Computed values

According to ωB97M-V//ωB97X-D3(BJ), the gas-phase dissociative electron attachment e⁻ + HfCp(OMe) → HfCp + OCH3⁻ (remark: not checked against measurements; spin-contaminated) has a thermochemical threshold Eth(0 K) of 3.80 eV. At the DD-RSH-CAM level, Bi on S's site in 2H-WS2 in P63/mmc shows a nearest-neighbour distance dNN of Bi (neighbour: W), charge 0 of 2.83 angstrom, an off-center distance of the Bi dopant, charge state 0 of 0.52 angstrom, a nearest-neighbour distance dNN of Bi (neighbour: W), charge -1 of 2.79 angstrom and an off-center distance of the Bi dopant, charge state -1 of 0.44 angstrom.